Simulation summary

compound; case; theory; remark; Ru 3d5/2 binding energy (referenced to the Fermi level, calibrated to one measured line) [eV]; ΔBE(Ru 3d5/2) vs. the substrate peak [eV]
pristine ruthenium (0001) substrate; "surface Ru atom (bonded to 9 Ru, and to O of the adsorbate; 0.1 Å above the adsorbate-free surface's top heavy atom; one of 3 alike) beside intact adsorbed Hf(OiPr)4, coverage 0.63 per nm²"; PBEsol ΔSCF on r²SCAN+rVV10 geometries; its lab check passed, but had no case like this; 279.87; -0.12